DFT results

Formula; Symmetry; Theory; Result
rubidium silver cadmium fluoride Rb2AgCdF6; I4/mmm, no. 139; r2SCAN shifted to the HSE06 gap; "static refractive index n(0) 1.67; high-frequency relative permittivity 2.80; real part of the complex refractive index at 589 nm 1.82; long-wavelength birefringence 0.172; refractive-index anisotropy at 589 nm 0.285; direct optical absorption onset E_onset at 1 μm⁻¹ 2.46 eV"
Gd1 In1 O6 Te1; P312, no. 149; r2SCAN shifted to the HSE06 gap; "direct optical absorption onset E_onset at 1 μm⁻¹ 4.89 eV; calculated absorption onset relative to the band gap 0.34 eV; direct optical absorption onset E_onset at 10 μm⁻¹ 5.65 eV; α at 589 nm (direct transitions only) 0.00 per μm; ideal solar conversion efficiency of a 0.5 micron thick PV cell without phonon-assisted absorption 0.0 %"
Zr-Sn compound Zr5Sn; P-62m, no. 189; DFT-r2SCAN; "width of the photon-energy range with hyperbolic dispersion 0.00 eV; average imaginary part of the interband relative permittivity (800–2500 nm) 43"
Ni3AgZn4; R-3m; DFT-r2SCAN; "450 nm reflectance 35 %; 550 nm reflectance 48 %; 633 nm reflectance 59 %; 650 nm reflectance 61 %"
Pd-Zn-In compound Pd2ZnIn4; R-3m, no. 166; DFT-r2SCAN; "second-order elastic constant C11 86.4 GPa; second-order elastic constant C12 66.0 GPa; second-order elastic constant C13 60.4 GPa; second-order elastic constant C33 126 GPa; second-order elastic constant C44 23.6 GPa; second-order elastic constant C14 -3.5 GPa"
SrLa2Rh9; R-3m; DFT-r2SCAN; bulk resistivity times mean free path along the axis where the product is largest 16.4 ×10⁻¹⁶ Ω m²
NbP (niobium phosphide); P-6m2, no. 187; DFT-r2SCAN; "occupation n_4d per Nb atom 4.3; occupied Nb 4d band center relative to the Fermi level -2.60 eV; occupation n_3p per P atom 3.5; occupied P 3p band center relative to the Fermi level -3.64 eV"
tantalum selenide Ta7Se12; C2/m, no. 12; r2SCAN+rVV10; magnetic moment per atom 0.03 μ_B/atom
HfTiMnFe; P4mm; DFT-r2SCAN; "occupation n_3d per Fe atom 6.9; occupied Fe 3d band center relative to the Fermi level -1.97 eV"
Sr-Cu-In compound Sr3Cu2In4; C2/m, no. 12; DFT-r2SCAN; "free-carrier plasma frequency 3.24 eV; root-mean-square Fermi velocity 4.81 ×10⁵ m/s; electrical resistivity times electron MFP 24.9 ×10⁻¹⁶ Ω m²; minimum plasma energy ħω_p 2.30 eV; maximum Drude plasma frequency 4.04 eV; resistivity scaling figure of merit ρλ for the best axis 15.9 ×10⁻¹⁶ Ω m²"
BiMnO3 (bismuth manganite); Pnma, no. 62; r2SCAN+U; "Mn quadrupolar coupling magnitude 10.3 MHz; highest-frequency Mn NQR line 2.84 MHz"
ytterbium copper osmium oxide Yb2CuOsO6; C2/m, no. 12; r2SCAN+U; bandgap calculated with spin–orbit coupling (SOC) 0.00 eV
K-Cd compound KCd13; Fm-3c, no. 226; DFT-r2SCAN; bulk elastic modulus 50 GPa
gadolinium phosphide GdP7; P21/c, no. 14; DFT-r2SCAN; "energy above hull (E_hull) 33 meV/atom; cohesive energy 3.91 eV atom⁻¹; D_calc 4.00 g/cm³"
Cu-Au-In compound CuAu6In; Amm2, no. 38; DFT-r2SCAN; "interband contribution to ε2 at 3 eV 8.3; interband contribution to ε2 at 5 eV 4.7"
Mg-Hf-Co compound MgHf2Co2; P4/mbm, no. 127; DFT-r2SCAN; bulk resistivity times mean free path along the axis where the product is largest 19.4 ×10⁻¹⁶ Ω m²